DFT results

BiO<sub>3</sub>Y [R-3], (0001)-oriented surface, film thickness 9.8 Å / LDA / valence band maximum below the vacuum level: 6.51 eV
AlB2-type B<sub>2</sub>Hf, (10-11)-oriented surface, film thickness 6.4 Å / HSE03 / calculated electronic band gap: 0.00 eV [experiment: bulk B2Hf (P6/mmm): band gap = 0 eV (a metal, no gap)]
HfZrS2Se2 [P3m1], Br substituting for S (site 3 of 4), 1 in 12 / HSE06+D3(BJ) / calculated electronic gap between occupied and empty levels: 0.000 eV
La6NiSn2 [Fm-3m], (111) surface, 11.7 Å film / HSE (remark: doubtful: it includes the strain energy of another functional's geometry) / γ<sub>surf</sub>: 0.66 J m⁻²
As<sub>4</sub>Hf<sub>3</sub>Ni<sub>4</sub> [P1], substitutional Si impurity at the As site (site 1 of 4), substituted fraction x = 1/12 / r²SCAN+SOC / density of states N(E) averaged over approximately E<sub>F</sub> ± 0.4 eV: 0.340 states/eV per atom
H<sub>2</sub>Ra<sub>2</sub>Te [I4/mmm] / MS2 / average volume per atom: 28.7 Å^3/atom
NiCu2In [P4/mmm], Sn substituting for In, 1 in 8 / HSE / density of states N(E) averaged over approximately E<sub>F</sub> ± 0.4 eV: 0.345 states/eV per atom
Mg<sub>5</sub>S<sub>9</sub>SbZn<sub>3</sub> [P1], near pair / SevenNet-0+D3(BJ) (machine-learned potential) / E(pair) − E(isolated defects): 0.035 eV